TASK predicts that Se on Si's site near the interface of pseudomorphic Si0.75Ge0.25 on Si(001) (2.1 Å into the Si0.75Ge0.25 from interface 1, at a site bonded to 4 Si) (remark: one site in one model; the same calculation in HSE06 missed its lab check) has a (+2/+1) charge transition level above the VBM of Si0.75Ge0.25 of 0.14 eV and a (+1/0) charge transition level above the VBM of Si0.75Ge0.25 of 0.53 eV. HSE06 gives nitrogen in an interstitial position (N_i) in Ga3AlP4 (gallium aluminum phosphide) (space group P-43m, #215) (an ordered alloy) a nearest-neighbour N–P distance, charge state +2 of 1.64 Å, a nearest-neighbour N–P distance, charge state +1 of 1.60 Å, a nearest-neighbour N–P distance, charge state 0 of 1.64 Å and a nearest-neighbour N–P distance, charge state -1 of 1.68 Å. LAK on r2SCAN geometries predicts that an O atom (bonded to 3 In; 2.04 Å from the defect) at interstitial H (charge +1; as a hydroxyl; nearest metals In at 2.5 Å, In at 2.5 Å, In at 2.8 Å, In at 3.0 Å and In at 3.3 Å) in amorphous InGaZnO_x (In/Ga/Zn molar ratio 4/1/1) (remark: such values missed their lab check; a learned potential made the glass) has a ¹⁷O C_Q of 4.47 MHz. TASK gives an As vacancy near the interface of Al2O3 on Ga-terminated GaAs(001) (1.7 Å into the GaAs from interface 1, the upper cation-terminated (001) face of GaAs against Al2O3) (remark: one site in one model; the defect moves or rebonds away from this site; includes a wider rearrangement of the stack; a lower state of another sort isn't counted; the same calculation in HSE06 missed its lab check) a (+1/-1) charge transition level above the VBM of GaAs of 0.80 eV. rev-vdW-DF2//r2SCAN+rVV10 predicts that the reaction Ga(C2H5)2* → GaC2H5* + H* + C2H4(g) (β-hydride elimination; the group's β H atom goes to a surface Ge atom that is three or more bonds from its site) at the two atoms of one dimer (Ge-Ga(C2H5)2 and Ge-H) on otherwise clean Si(001)-(2×1) surface whose top layer is Ge (2.36 nm² cell) (remark: not checked against measurements; the surface rearranged as it relaxed) has an Ea of 0.84 eV and a reverse activation barrier Ea,r with respect to the adsorbed products of 0.60 eV. r2SCAN on r2SCAN+rVV10 geometries gives a Cl atom (bonded to Ti, and to Hf of the surface) of intact adsorbed TiCl4 on fluorinated monoclinic HfO2(-111), with 18.3 F per nm² (coverage 0.76 per nm²) (remark: the surface is metastable, as it has a lower form; partly dissociated, with a bond stretched by over 18%; a bond of the surface opens) a Bader atomic charge q(Cl) in the electronic ground state of -0.63 e, a net Bader charge of the core-ionized chlorine atom, core-hole charge included of 0.06 e and an adsorbate Bader electron gain in the core-hole state (overstates charge transfer) of 0.22. r2SCAN molecular dynamics predicts that one impact of a neutral 25 eV Ar atom on SiO2(101) (α-cristobalite) with OCH3 at 4.9 per nm² (incident along the normal, on a line that passes 2.00 Å from H 1.9 Å above the top and 1.51 Å from H 0.6 Å above the top, slab at 0 K, depths below the host's highest atom, negative above it) (remark: the total energy wasn't well conserved; one trajectory, not a mean) has a kinetic energy (KE) of the bombarding particle after 292.7 fs of 0.16 eV. DD-RSH-CAM + a hydrogenic model with r2SCAN's band mass gives silver in an interstitial position (Ag_i) in cubic boron arsenide (space group F-43m, #216) (remark: a lower state may be missing; less sure for a partly filled d or f shell; this method missed its lab check) a (+/0) level relative to the valence band maximum of 1.75 eV and a (+/0) level's depth below the conduction band minimum of 0.05 eV. PBEsol on HSE06 geometries predicts that As on Si's site next to Be on Si's site in 4H-SiC (space group P63mc) (4H polytype, charge 0, spin 1/2, on the hexagonal site of Si and the quasi-cubic site of Si, about C1 symmetry, nucleus: Si with 4 C at 1.86 to 1.90 Å, 1.86 Å from the atom with the most spin, the 3rd highest in isotropic coupling's size of 3 such) (remark: the isotropic part lacks core polarization) has a Si-29 contact hyperfine constant of 16.4 MHz and an anisotropic part b of the silicon-29 hyperfine interaction (where A∥ = a + 2b) of 0.13 MHz. LAK on r2SCAN geometries predicts that an H atom (neighbours Ga at 1.56 Å (which has 3 O); nearest O at 2.35 and 2.43 Å) at an O vacancy holding one H (charge -1; as H on metal; the missing O was bonded to 1 In and 2 Ga; nearest metals Ga at 1.7 Å, In at 1.8 Å, Ga at 2.2 Å, Ga at 3.2 Å and Ga at 3.3 Å) in amorphous indium-gallium oxide (1:5 In:Ga) (remark: such values missed their lab check, which had only other elements; a learned potential made the glass; metals trap two of the electrons, and in HSE06 such forms are almost never as stable as charge +1) has a ²H quadrupole coupling C_Q (eQV_zz/h) of 0.073 MHz and a η (EFG) of 0.13. RPBE//rev-vdW-DF2 gives MoBr4 adsorbed on Mo(110) precovered with 10.7 H per nm² (1.12 nm² cell) (remark: the same calculation in rev-vdW-DF2 missed its lab check on clean surfaces; it may split as it lands) an adsorption energy E_ads (negative = bound) of -2.73 eV. PBEsol on r2SCAN geometries predicts that antimony diffusing by the vacancy mechanism in nickel disilicide (space group Fm-3m, #225) (on Si's site, paired with a vacancy of Si, rich limits set by the pure elements or spontaneous vacancies, ignoring other compounds) (remark: the same calculation in r2SCAN missed its lab check; an upper bound; diffusion in real samples may be far faster) has a diffusion activation energy at the equilibrium vacancy concentration under Ni-rich conditions of 0.74 eV and a diffusion activation energy at the equilibrium vacancy concentration under Si-rich conditions of 1.41 eV. r²SCAN predicts that an O atom (bonded to 3 Ga; 2.85 Å from the defect) at an O vacancy (charge 0; the missing O was bonded to 1 In and 2 Ga; nearest metals Ga at 1.3 Å, In at 1.9 Å, Ga at 2.0 Å, Zn at 3.3 Å and Ga at 3.4 Å) in amorphous In-Ga-Zn oxide (In:Ga:Zn = 1:4:1) (remark: such values missed their lab check; a learned potential made the glass) has a ¹⁷O C_Q of 5.80 MHz and a η (EFG) of 0.35. r2SCAN ΔSCF on r2SCAN+rVV10 geometries predicts that an O atom (in C5H7O2; bonded to C, and to Ir of the surface; O-C 1.26 Å, O-surface Ir 2.16 Å) of the adsorbed product of the step Cu(acac)2 → Cu(acac)* + acac* on pristine iridium (111) substrate (coverage 0.98 per nm²) (remark: its lab check passed, but had no case like this; the product may have lower forms) has an O 1s binding energy (referenced to the Fermi level, calibrated to one measured line) of 531.03 eV. a mean-field microkinetic model on rev-vdW-DF2 (worse than guessing on published processes) gives thermal atomic layer deposition of NiSi on Ni/Si-terminated NiSi(111) using Ni(Me-amd)2 followed by SiH3Cl (doses: 10 Pa for 2 s then 100 Pa for 10 s, with 5 s purges, Me-amd: N,N'-dimethylacetamidinate) (remark: this model missed its lab check; growth from the precursor alone may be false; the precursor already loosens a ligand as it lands; the model has no sink for the precursor's carbon, so any that stays limits growth; by-products leave only because the model's crowding weakens their binding; unlimited, CVD-like growth from an endless supply of gas, off the film's composition, with solid C favoured; not yet steady) a net Ni deposition per ALD cycle at 300 °C of 270 atoms/nm² and a net Si deposition per ALD cycle at 300 °C of 0.013 atoms/nm². DD-PBE0 on HSE06 geometries gives the chlorine–vacancy complex (Cl_O–Vac_O) in monoclinic zirconia (space group P21/c, #14) (charge 0, spin 1/2, on the O site with 3 Zr at a mean 2.09 Å and the O site with 3 Zr at a mean 2.09 Å, about C1 symmetry, nucleus: Zr with 5 O at 2.11 to 2.34 Å and 1 Cl at 2.42 Å, with the most spin) (remark: hardly checked against measurements for such a metal; much of the isotropic part may be the PAW potential's error; the isotropic part is numerically unsure by about 3 MHz; the orbital term is left out, and may be large; the isotropic part lacks core polarization) a ⁹¹Zr Fermi contact term A_iso of 44.4 MHz. r2SCAN ΔSCF on r2SCAN+rVV10 geometries predicts that an O atom (bonded to H and C, and to Si of the surface) of intact adsorbed EtOH on bare β-Si3N4(10-10) (coverage 0.76 per nm²) (remark: its lab check passed, but had no case like this; a bond of the surface opens) has an EB(O 1s) (adsorbate-free surface E_vac = 0, calibrated to one experimental line) of 541.76 eV. PBEsol gives the band of the antisymmetric deformation of GeH3 bonded to Si (4 modes per cell) at the reacting site after the step Ge2H6(g) → GeH3* + GeH3* (at an adatom and the nearest rest atom (bare Si and bare Si)) on clean Si(111)-2 × 2 bearing adatoms (1.5 nm² cell) (remark: the product may have lower forms) a harmonic vibrational frequency (intensity-weighted average) of 837 cm-1. r2SCAN on HSE06 geometries predicts that the carbon–silicon complex (C_B–Si_B) in hexagonal boron nitride (at the measured lattice, charge +1, spin 1/2, about C1 symmetry, nucleus: N with 2 B at 1.41 to 1.44 Å and 1 Si at 1.68 Å, 1.68 Å from the atom with the most spin) (remark: in a test radical the isotropic part was over 25% off the all-electron value) has a ¹⁴N isotropic hyperfine coupling constant of 18.4 MHz and a nitrogen-14 anisotropic hyperfine parameter (A∥ − a)/2 of 3.74 MHz. r2SCAN+rVV10 gives the reaction Si2H6(g) → SiH3* + SiH3* (dissociative adsorption; the two halves go to the two atoms of one dimer) at whichever two nearby dimer atoms give the lowest path (bare Ge and bare Ge) on clean strained Ge(001)-(2×1), ε∥ = −3.0% (2.41 nm² cell) (remark: this method missed its lab check on barriers; a lower path may exist) an activation barrier relative to the adsorbed state of 0.99 eV, an apparent barrier referenced to separated reactants of 0.44 eV, a reverse barrier height Eb,rev of 2.39 eV and an energetic span of the reaction path (largest rise from any state to a later one) of 0.99 eV. HSE06 ΔSCF on r2SCAN+rVV10 geometries gives a Cl atom (bonded to B) of intact adsorbed BCl3 on AlN(0001), with three F for every four top Al atoms (coverage 1.00 per nm²) (remark: not checked against measurements; the slab has an unscreened polarization field; a bond of the surface opens) a Cl 2p3/2 binding energy minus that of Cl bonded to B in gaseous BCl3 of -0.98 eV. rev-vdW-DF2 gives N2H4 adsorbed on Ru(0001) precovered with 9.8 CO per nm² (1.02 nm² cell) an adsorbate net charge from Bader charge analysis of 0.35 e, a work function shift upon adsorption of -0.72 eV and a highest adsorbate normal-mode frequency (harmonic approximation) of 3331 cm-1. DLPNO-CCSD(T)/CBS//B3LYP-D4 plus ωB97M-V/SMD solvation predicts that aqueous W-O scission with F⁻ as the etching species (WO2(OH)-OWO2OH cluster for WO3) (3 further explicit waters, etchant at 1 mol/L, a path on which the metal first binds the new group) (remark: this method missed its lab check; includes the metal's uptake of water; the metal may hold too few waters; forms with a further bridge, which can be much lower, were left out) has a relative Gibbs energy of the pre-reactive complex (25 °C, separated reactants as zero) of -41.0 kJ/mol, a ΔG‡(TS1) vs. separated reactants (W–F formation, 25 °C) of -25.6 kJ/mol, a free energy at 25 °C of the intermediate with the bond unbroken and a new non-aqua ligand on the metal centre, relative to the isolated reactants of -72.3 kJ/mol and a ΔGPC relative to isolated reactants (T = 25 °C) of -36.7 kJ/mol. harmonic transition-state theory on r2SCAN+rVV10//rev-vdW-DF2 gives the reaction Sc(N(CH3)2)3* → Sc(CH3NCH2)(N(CH3)2)2* + H* on Al/Sc-terminated Al3Sc(111) precovered with 3.4 N(CH3)2 per nm² (2.03 nm² cell) (remark: the same calculation in rev-vdW-DF2 missed its lab check on clean surfaces' barriers; the layer rearranges into a higher form than its reference, and a lower one may exist; an adsorbed state may be short-lived; the surface itself rearranges; may be too fast, as any rise to the separated fragments isn't counted) a log10 k_fwd (s⁻¹) at 200 °C of 4.6, a log10 k_fwd (s⁻¹) at 300 °C of 6.0 and a log10 k_fwd (s⁻¹) at 400 °C of 6.9. HSE06 gives niobium at a substitutional site (Nb_C) in carbon (space group Fd-3m, #227) (charge 0, spin 1/2, about D2d symmetry, nucleus: Nb with 12 C at 1.89 to 2.59 Å, part of the defect and with the most spin) (remark: not checked against measurements) a ⁹³Nb quadrupole coupling constant e²Qq/h of -57.8 MHz and a quadrupole asymmetry parameter of 0.00. PBEsol on r2SCAN+rVV10 geometries predicts that a free-standing rutile (P42/mnm) TiO2(110) slab with 6 cation layers (2×1 cell, bare, doped with 2 N for O and 1 O vacancy per 38 Å² cell, dopants in the second cation layer) (remark: not checked against measurements) has an energy to dissolve nitrogen, consuming NH3 and producing H2O of 2.627 eV per N and a doping-induced change in the vacuum level difference (dopant-side surface minus opposite surface) of -0.87 eV. HSE06 gives an O atom (bonded to 1 H at 1.00 Å and 3 In at 2.23 to 2.33 Å; bonded to the added H; 5.8 Å into the amorphous In3GaZn2O8 from the interface) at an O vacancy with added 2 H (charge +4; 6.8 Å into the amorphous In3GaZn2O8 from the interface) in a stack of Al2O3 on In3GaZn2O8 (both amorphous) (remark: one small model of the interface; includes a wider rearrangement of the stack; an unsure alignment; the passivant doesn't stay bonded at the defect; the defect has rebonded away from its first site) an IAO-derived net atomic charge q(O) in the ground state of -0.74 e. PBE0-D3(BJ)//ωB97X-D3(BJ) gives the gas-phase protolysis Pt(CH3)3Cp + CH3C(O)OH → Pt(CH3C(O)O)(CH3)2Cp + CH4 (remark: the same calculation in ωB97M-V missed its lab check on transition metals' reaction enthalpies) a 298 K reaction enthalpy of -13.9 kJ/mol. ωB97X-D3(BJ) gives gaseous MoO2(CH3CH(CH3)O)I a total dipole moment of 4.06 D. r2SCAN + one-dimensional multiphonon theory with HSE06 coupling predicts that interstitial H next to interstitial O in bixbyite In2O3 (space group Ia-3) (net spin 1 μB at charge 0 and 0 μB at charge -1) (remark: one charge is never the lowest (negative U); depends on where the coupling is taken; such values missed their lab check badly, and real capture can be far faster) has a direct nonradiative multiphonon electron capture cross section at T = 300 K, initial charge state 0 of 4.5e-17 cm². ωB97M-V//ωB97X-D3(BJ) gives the gas-phase protolysis Pt(CH3)2CpF + HF → Pt(CH3)CpF2 + CH4 (remark: this method missed its lab check on transition metals' reaction enthalpies) a 298 K reaction enthalpy of 30.0 kJ/mol, a ΔrG(100 °C, 1 bar) of 31.0 kJ/mol, a ΔrG(200 °C, 1 bar) of 31.4 kJ/mol, a ΔrG(300 °C, 1 bar) of 31.9 kJ/mol and a ΔrG(400 °C, 1 bar) of 32.6 kJ/mol. ωB97X-D3(BJ) predicts that the post-reactive complex for TiF4 + In(CH3)3 → Ti(CH3)F3 + In(CH3)2F (ligand exchange, gas phase) (singlet) has an In-F internuclear distance for the bond formed in going from reactants to products of 2.17 Å and a MBO of the In–F bond that forms in the reaction of 0.29.